First-principles data

Formula, Symmetry, System, Method, Remark, Result
Al6AsSb5, Pmm2, -, DD-RSH-CAM, -, calculated widest gap near the Fermi level 1.522 eV; calculated gap between filled and empty levels 1.522 eV
IrPtGe2, P21/m, -, HSE06, doubtful: it includes the strain energy of another functional's geometry, energy of formation -0.59 eV/atom
Ca3Mg2Al, Cmmm, "neutral Ca vacancy (next to 3 Al, 6 Ca and 5 Mg), 36-atom supercell, elemental reference states", TM, doubtful: it includes the strain energy of another functional's geometry, defect formation energy 1.56 eV
SrCuSn2, -, "(001) film, about 9 Å thick, with Pb for the outermost Sn", PBEsol+D3(BJ), -, density of states within about 0.2 eV of the Fermi level 0.488 states/eV per atom
CuGaSn3O8, Cm, "neutral Cu-on-Sn antisite (site 1 of 2), 26-atom supercell, elemental reference states", MACE-MPA-0 (machine-learned potential), -, defect formation energy 2.54 eV
Co2AlSi2, P-3m1, "Ga at the Si position, 1 in every 18 substituted", BEEF-vdW, -, density of states within about 0.4 eV of the Fermi level 0.393 states/eV per atom
Y2FeC2, C2/m, "(001) surface, thickness t = 11.3 Å", HSE06, -, density of states within about 0.2 eV of the Fermi level 0.205 states/eV per atom; spin polarisation near the Fermi level -13.12 %; largest spin moment on one atom 2.210 μB
Ru3Co3Ge2Si4, Amm2, "neutral Co-on-Si antisite (next to 4 Co, 2 Ge, 4 Ru and 4 Si), 36-atom supercell, elemental reference states", PET-OMat-S (machine-learned potential), -, defect formation energy 0.19 eV
Zr6FeSb2, P-62m, "Ti at the Zr position (13-fold site), 5.56% Ti doping", r²SCAN, -, lattice constant a 7.795 Å; lattice constant c 3.603 Å; mean distance from the doped site to its 13 nearest neighbours 3.199 Å; change in volume per atom -0.858 %
V4GaGeC2, P-6m2, "(11-20) surface, thickness t = 4.4 Å", LDA, -, work function 4.27 eV
BaSr2Pd2, Cmc2_1, "(100) surface, thickness t = 8.9 Å", vdW-DF3-opt2, -, calculated band gap 0.00 eV
Hf3ZrN3, R3m, "(11-20) surface, thickness t = 6.4 Å", PBEsol, -, surface energy 2.62 J/m2